Simulation summary

Calculations on an extra B atom in amorphous TaN (relaxed from the largest voids, mean over sites) with RPBE on r²SCAN geometries (remark: the same calculation in r2SCAN missed its lab check; a learned potential made the glass; single hops understate the barrier to diffusion) yield a single-hop diffusion barrier, easiest hop of 0.99 eV and a saddle-point solution energy of the lowest-barrier hop vs. bulk B of 1.57 eV. With r²SCAN, we obtain for an O vacancy near the interface of amorphous Al2O3 on bixbyite In2O3(001) (0.0 Å into the bixbyite In2O3 from interface 1, total charge 0, reaction: the O vacancy + H2 → 2 H on its cations) (remark: one path at one site in one model; only H's modes are counted; not checked against measurements) a ZPE correction to the forward barrier (H) of -0.085 eV, a change in forward barrier height due to zero-point energy, deuterated of -0.060 eV, a zero-point contribution to the barrier of the back reaction with hydrogen of -0.089 eV, a zero-point contribution to the barrier of the back reaction with deuterium of -0.063 eV, a change in reaction energy due to zero-point energy, for hydrogen of 0.004 eV and a zero-point vibrational energy (ZPVE) correction to the energy of reaction, deuterium case of 0.003 eV. Calculations on C2H5(a) → CH3(a) + CH2(a) at the Si-terminated NbSi2(10-12) surface with rev-vdW-DF2 (remark: not checked against measurements) yield an energy change of the surface reaction, each species adsorbed on its own of -0.17 eV. Calculations on the reaction Al(CH3)2Cl2* + RuCl(CO)3* → Ru(CH3)Cl(CO)3* + Al(CH3)Cl2* on Al-terminated RuAl(100) with RPBE//rev-vdW-DF2 yield an Ea relative to separately adsorbed reactants of 1.89 eV. With r²SCAN on r²SCAN+rVV10 geometries, we obtain for a free-standing wurtzite (P6_3mc) AlN(0001) slab with 10 cation layers (2×2 cell, with 3 × (F⁻ added on the positive face and H⁺ added on the negative face) per 33 Å² cell) (remark: not checked against measurements; sensitive to the arrangement of H) an E_vac at the face with positive polarisation charge referenced to E_vac at the face with negative polarisation charge of 6.52 eV. Calculations on random vacancies on the Co sublattice of cubic CoSi [P2_13] (3.1 per 100 lattice sites, or 6% of the Co sites) with r²SCAN on PBEsol geometries yield a rough proportion of the projected density of states (PDOS) at the Fermi energy due to cobalt of 94 % and a rough proportion of the projected density of states (PDOS) at the Fermi energy due to silicon of 6 %. With GGA-PBEsol, we obtain for interstitial P in zinc-blende SiGe [F-43m] (an ordered alloy, in the lowest form on its migration path) (remark: a rival form or path lies close; not checked against measurements) an Ω_rel for q = -1 with EF at the valence-band maximum of 16.3 Å³ and a relaxation volume of the defect with charge -1, electron chemical potential at the CBM of 19.4 Å³. With r²SCAN ΔSCF on r²SCAN+rVV10 geometries, we obtain for an O atom (in C2F3O2, which has no bond to the surface; bonded to C; accepting an H bond from N; one of 2 alike) of reacted CF3COOH (split into C2F3O2 (with no bond to the surface) and H (on N)) on NH2/NH-terminated β-Si3N4(0001) with 6.0 NH2 nm⁻² and 6.0 NH nm⁻² (coverage 0.67 per nm²) (remark: not checked against measurements; other products may be lower) an O 1s binding energy minus that of O bonded to C in gaseous CF3COOH of -4.27 eV, an O 1s BE shift, initial-state part (reference: O bonded to C in gas-phase CF3COOH) of -2.66 eV and a final-state term of ΔBE(O 1s) vs. gas-phase CF3COOH (reference O bonded to C) of -1.61 eV.